r2SCAN meta-GGA run on Hf5MnRh4 (P4/mmm), (110) surface, 6.8 Å film finished: largest spin moment on one atom = 3.659 μB
HSE12s run on hexagonal InGaO3 (P63/mmc), Ni substituting for In, 1 in 6 finished: net spin moment of the cell = 1 μB, largest spin moment on one atom = 1.270 μB
GGA-PBEsol run on ScAlSe2Te (Imm2, orthorhombic) finished: density = 4.757 g/cm³, mean distance to the nearest neighbour = 2.628 Å, mean distance from Sc to its 6 nearest neighbours = 2.730 Å, mean distance from Al to its 6 nearest neighbours = 2.648 Å
HSE06 hybrid DFT run on Zr2Nb2C3 (R-3m, rhombohedral) (remark: doubtful: it includes the strain energy of another functional's geometry) finished: formation energy = -0.7 eV/atom
r2SCAN meta-GGA run on (100)-oriented CoPdNi2 surface (I-4m2, tetragonal), 7.1 Å thin film finished: density of states within about 0.2 eV of the Fermi level = 1.063 states/eV per atom, spin polarisation near the Fermi level = -75.77 %, largest spin moment on one atom = 2.164 μB
GGA-PBEsol run on (010)-oriented bismuth indate surface (Pna21, orthorhombic), 8.4 Å thin film finished: surface energy = 0.9 J/m2
GGA-PBEsol run on Sr4TaTi3O12 (Im-3m, cubic), O(i)⁰ center, 40-atom cell, μi = μi(pure element) finished: formation energy = -0.2 eV
HSE06 hybrid DFT run on BiIn2SbTe6, V(Te)⁰ center (site 1 of 6) in a sheet, 20-atom cell, μi = μi(pure element) (remark: doubtful: it includes the strain energy of another functional's geometry) finished: formation energy = 1.0 eV
GGA-PBEsol run on SrCa8Mg4 (C2/m, monoclinic), Ta(Ca) center (14-fold site), 1 of 16 replaced finished: substitution energy = 3.6 eV
r²SCAN+D3(BJ) run on LaSAt (R-3m), As substituting for S, 1 in 8 finished: net spin moment of the cell = 1 μB, largest spin moment on one atom = 0.471 μB
PBEsol+DMFT run on Sr2RuGa (R3m, rhombohedral), Al(Ga) center, Al doping level: 25% finished: largest lasting moment of a d shell in the paramagnet = 0.120 μB, largest instantaneous moment of a d shell = 1.385 μB
HSE06 hybrid DFT run on SnGe11 (Pm), Sb substituting for Ge (site 1 of 11), 1 in 44 (remark: doubtful: it includes the strain energy of another functional's geometry) finished: substitution energy = 0.7 eV